Calculated properties

CuCl2(001) surface, reaction Cu(PEt3)* + 2 Cl* → Cu vacancy + CuCl2(PEt3)(g) at a top Cu atom (originally bonded to 4 Cl), 1.67 nm² surface cell; r2SCAN+rVV10 (remark: not checked against measurements; a lower magnetic state may exist; a state may be metastable); energy to desorb the etch product 2.49 eV
glassy ZrF4, reaction Zr(NMe2)3* + F* → Zr vacancy + ZrF(NMe2)3(g) at a top Zr atom (originally bonded to 6 F), 1.39 nm² surface cell; HSE06-D3(BJ)//r2SCAN+rVV10 (remark: not checked against measurements; a state may be metastable; one site of one small amorphous model); energy to desorb the etch product 3.22 eV
(01-12) surface of α-AlF3 at its pentacoordinate site, reaction Al(acnac)3* → Al vacancy + Al(acnac)3(g) (acnac = 4-iminopent-2-en-2-olate) at a top Al atom (originally bonded to 5 F), 1.92 nm² surface cell; rev-vdW-DF2//r2SCAN+rVV10 (remark: not checked against measurements; a state may be metastable); energy to desorb the etch product 3.68 eV
ScF3(100) (6-fold coordinated site), reaction Sc(NMe2)3* → Sc vacancy + Sc(NMe2)3(g) at a top Sc atom (originally bonded to 6 F), 1.62 nm² surface cell; ωB97M-V//r2SCAN+rVV10 (remark: not checked against measurements; a state may be metastable; includes a rearrangement of the surface; the vacancy's form may be peculiar to r2SCAN+rVV10); energy to desorb the etch product 4.08 eV
ZrO2(-111) (monoclinic, fluorinated surface, 18.0 F/nm²), reaction ZrH* + 3 F* → Zr vacancy + ZrHF3(g) at a top Zr atom (originally bonded to 6 F; already out on the surface, 6.4 Å from its lattice site), 1.33 nm² supercell with the surface rebuilt; r2SCAN+rVV10 (remark: not checked against measurements; includes a rearrangement of the surface; the surface has many rebuilt forms, and lower ones may exist; the surface is metastable, as it has a lower form); energy to desorb the etch product 2.74 eV
clean MgO(100) surface, reaction MgCl2(PEt3)2* + 2 H* (on O) → Mg vacancy holding 2 H + MgCl2(PEt3)2(g) at a top Mg atom (originally bonded to 5 O), 1.41 nm² surface cell; r2SCAN+rVV10 (remark: not checked against measurements; a state may be metastable; crowded by its periodic images); energy to desorb the etch product 2.70 eV
HfF4(100) surface, reaction Hf(OH)3* + F* → Hf vacancy + HfF(OH)3(g) at a top Hf atom (originally bonded to 6 F), 1.52 nm² surface cell; rev-vdW-DF2//r2SCAN+rVV10 (remark: not checked against measurements); energy to desorb the etch product 3.50 eV